formula & symmetry & system & theory & remark & result & experiment \\
\hline
AgAl2Co & #160 & - & EAM (force field) & - & average volume per atom 15.3 A^3/atom & - \\
CsCl-type MnZn & - & +0.8% biaxial strain in the (001) plane & r2SCAN meta-GGA & - & density of electronic states g(E) within roughly 0.4 eV on either side of the Fermi level 0.392 states/eV per atom; maximum spin magnetic moment on a single atom 3.827 μ_B; energy relative to the unstrained structure 0.087 meV/atom; average in-plane stress (tensile positive) 0.208 GPa & unstrained Mn0.50Zn0.50 (alloy, β1, CsCl type, Pm-3m): ordered moment 3.4 μB (for Mn, canted, total Mn moment, neutron diffraction) \\
NaAg3I4 & P-43m & - & DFT (PBE) & without LO-TO splitting & highest phonon wavenumber at q = 0 (without LO–TO splitting) 144 cm⁻¹ & - \\
Pb4SSeTe2 & C2/m & +1.5% uniaxial strain along [100] & DFT-LDA & - & cell parameter a 14.65 Å; cell length b 4.335 Å; lattice parameter c 7.530 Å; density 8.428 g/cm^3; average nearest-neighbor distance ⟨dNN⟩ 3.027 Å; distance from sulfur to the closest atom in its first coordination shell 2.964 Å & - \\
Li3V3TiO8 & P21/c & - & PBE+U & - & cell parameter a 6.025 Å; cell length b 5.988 Å; lattice parameter c 10.33 Å; conventional unit cell angle β 125.1 degrees & - \\
B3O10SbZn4 & #8 & on the lattice of Cd4SbB3O10 & PBE+D3 & - & harmonic mean of the directional hole effective masses 2.801 m_e & - \\
BrCsF & #139 & - & DFT (PBEsol) & - & formation enthalpy -1.92 eV per atom & - \\
Al6TaTi & #65 & +3% biaxial strain in the (010) plane & PET-OMAD-S (machine-learned potential) & - & energy relative to the unstrained structure 22.72 meV/atom; average in-plane stress (tensile positive) 7.378 GPa & - \\
AsCa3F3 & #221 & - & PET-MAD-S 1.6 (machine-learned potential) & - & longitudinal sound speed in the polycrystalline material 5.739 km/s; polycrystalline transverse sound velocity 3.502 km/s; elastic-constant Debye temperature TD 410.8 K & - \\
WMo3S8 & Pmm2 & - & rev-vdW-DF2 & - & harmonic mean of the directional hole effective masses 0.675 m_e & - \\
NbRu11 & R32 & - & PET-MAD-S 1.6 (machine-learned potential) & - & formation enthalpy -0.05 eV per atom & - \\
Al5As6Ga & #25 & +1.5% biaxial strain in the (001) plane & PBE+D4 & - & calculated direct gap Eg,dir 1.217 eV & - \\
Y2InN3 & P-3m1 & on the lattice of Sc2InN3 & GW (G0W0 from PBEsol) & - & calculated band-gap energy 1.75 eV & - \\
SeTeZn2 & #6 & -0.75% biaxial strain in the (001) plane & DFT (PBEsol) & - & CBM effective mass 0.09 m_e & - \\
C8Si7Sn & #156 & -2.4% biaxial strain in the (0001) plane & HSEsol & - & calculated band-gap energy 1.27 eV & - \\
CuIn & #166 & at 10 GPa & DFT-LDA & - & density of electronic states g(E) within roughly 0.2 eV on either side of the Fermi level 0.328 states/eV per atom; mean Fermi speed 12.15 10⁵ m/s & - \\
Ag3Li & #194 & +2% biaxial strain in the (0001) plane & PBE+D3(BJ)-ATM & - & average volume per atom 16.6 A^3/atom & - \\
MgInB2C2 & Pmm2 & - & PET-OMat-S (machine-learned potential) & - & formation enthalpy 0.35 eV per atom & - \\
Ru5TiW4 & #123 & - & PET-OMAD-S (machine-learned potential) & - & B0 287 GPa & - \\
AlCuP4Sn2 & #82 & - & PET-MAD-S 1.6 (machine-learned potential) & - & B0 71 GPa & - \\
GaInPSb & #160 & - & PBE+D3(BJ) & - & stiffness matrix element C44 25.48 GPa & - \\
GeSc2Se2Te2 & #119 & - & PET-OMAD-S (machine-learned potential) & - & average volume per atom 25.2 A^3/atom & - \\
zinc-blende AlP & F-43m & +3.6% uniaxial strain along [110] & HSE06@PBE & - & calculated direct gap Eg,dir 3.634 eV & unstrained AlP (cubic, F-43m): smallest direct gap 3.6 eV (4.2 K, at Γ point) \\
N3Ta2W & #187 & - & DFT (PBE) & doubtful: it includes the strain energy of another functional's geometry & formation enthalpy -0.76 eV per atom & - \\